Computed values

| Crystal | Space group | Functional | Atomic volume [Å³ per atom] |
|---|---|---|---|
| Sb₆SeS₅ | P1 | r²SCAN+D3(BJ) | 27.2 |